| crystal | space group | functional | result |
|---|---|---|---|
| BaRhPdSb<sub>2</sub> | P4/nmm | r2SCAN | electrons per atom (filled shells, Sb 5s) 1.7; band centre from the Fermi level (filled shells, Sb 5s) -9.67 eV; electrons per atom (filled shells, Sb 5p) 3.6; band centre from the Fermi level (filled shells, Sb 5p) -3.15 eV |
| Sc<sub>3</sub>RuPt<sub>2</sub>Ge<sub>3</sub> | Amm2 | r2SCAN | electrons per atom (filled shells, Sc 3d) 1.9; band centre from the Fermi level (filled shells, Sc 3d) -2.36 eV; electrons per atom (filled shells, Ru 4d) 7.5; band centre from the Fermi level (filled shells, Ru 4d) -2.38 eV; electrons per atom (filled shells, Pt 5d) 8.9; band centre from the Fermi level (filled shells, Pt 5d) -4.06 eV |
| CsNaNpI6 | P-31c | r2SCAN+U | electrons per atom (filled shells, Cs 5p) 6.0; band centre from the valence band top (filled shells, Cs 5p) -7.25 eV; electrons per atom (filled shells, Np 6d) 2.3; electrons per atom (filled shells, Np 5f) 3.9; band centre from the valence band top (filled shells, Np 5f) -1.20 eV; electrons per atom (filled shells, I 5p) 5.4 |
| RbK3(TeO3)2 | P321 | r2SCAN | electrons per atom (filled shells, Rb 4p) 6.0; band centre from the valence band top (filled shells, Rb 4p) -9.10 eV; electrons per atom (filled shells, K 3p) 6.0; band centre from the valence band top (filled shells, K 3p) -11.72 eV; electrons per atom (filled shells, Te 5s) 1.2; band centre from the valence band top (filled shells, Te 5s) -7.92 eV |
| Sn<sub>6</sub>SiO<sub>8</sub> | P6<sub>3</sub>mc | r2SCAN | electrons per atom (filled shells, O 2p) 5.0; band centre from the valence band top (filled shells, O 2p) -3.83 eV |
| GaV4Te4Se4 | F-43m | r2SCAN | electrons per atom (filled shells, Ga 4s) 1.1; band centre from the valence band top (filled shells, Ga 4s) -7.76 eV; electrons per atom (filled shells, Ga 4p) 2.0; electrons per atom (filled shells, V 3d) 3.8; band centre from the valence band top (filled shells, V 3d) -2.15 eV; electrons per atom (filled shells, Te 5s) 1.7 |
| SrWF<sub>5</sub> | C2/c | r2SCAN+U | electrons per atom (filled shells, W 5d) 3.8; band centre from the valence band top (filled shells, W 5d) -2.62 eV; electrons per atom (filled shells, F 2p) 5.7; band centre from the valence band top (filled shells, F 2p) -5.16 eV |
| VWRh<sub>6</sub> | P4/mmm | r2SCAN | electrons per atom (filled shells, V 3d) 3.7; band centre from the Fermi level (filled shells, V 3d) -2.57 eV; electrons per atom (filled shells, W 5d) 4.7; band centre from the Fermi level (filled shells, W 5d) -3.78 eV; electrons per atom (filled shells, Rh 4d) 8.2; band centre from the Fermi level (filled shells, Rh 4d) -3.38 eV |
| KSn<sub>2</sub>P<sub>2</sub> | R-3m | r2SCAN+rVV10 | electrons per atom (filled shells, K 3p) 6.0; band centre from the Fermi level (filled shells, K 3p) -14.45 eV; electrons per atom (filled shells, Sn 5s) 1.5; band centre from the Fermi level (filled shells, Sn 5s) -6.91 eV; electrons per atom (filled shells, Sn 5p) 2.3; electrons per atom (filled shells, P 3p) 3.9 |
| C<sub>12</sub>H<sub>17</sub>NO<sub>4</sub>S | P2<sub>1</sub> | r2SCAN+rVV10 | electrons per atom (filled shells, C 2p) 2.8; band centre from the valence band top (filled shells, C 2p) -4.81 eV; electrons per atom (filled shells, H 1s) 0.7; band centre from the valence band top (filled shells, H 1s) -5.25 eV; electrons per atom (filled shells, O 2p) 4.6; band centre from the valence band top (filled shells, O 2p) -3.82 eV |
| La3Pd2Cu4 | C2/m | r2SCAN | electrons per atom (filled shells, Cu 3d) 9.7; band centre from the Fermi level (filled shells, Cu 3d) -3.07 eV |
| BaAl<sub>2</sub>Si<sub>2</sub>O<sub>8</sub> | P-3m1 | r2SCAN | electrons per atom (filled shells, Ba 5p) 6.0; band centre from the valence band top (filled shells, Ba 5p) -10.87 eV; electrons per atom (filled shells, Al 3p) 0.7; band centre from the valence band top (filled shells, Al 3p) -3.46 eV; electrons per atom (filled shells, Si 3p) 0.9; band centre from the valence band top (filled shells, Si 3p) -3.89 eV |